First-principles data

- LiFeRhSn (F-43m): r2SCAN theoretical energy band gap 0.00 eV
- KBa2Nb2MoO9 (P-3m1): HSE06 theoretical energy band gap 1.00 eV
- Mg2CrBi (Pmma): r2SCAN+rVV10 theoretical energy band gap 0.00 eV
- BaNiTiO4 (P1): r2SCAN+U theoretical energy band gap 1.78 eV
- ZrTaV2Se6 (Pmc21): r2SCAN+rVV10 theoretical energy band gap 0.00 eV
- Sm2PdGeRu2O12 (P312): HSE06 (remark: 4f levels left out) theoretical energy band gap 2.40 eV
- Y2Cr2S5 (Pna21): r2SCAN+rVV10 theoretical energy band gap 0.43 eV
- Pb2MgIrO6 (C2/m): HSE06 theoretical energy band gap 0.51 eV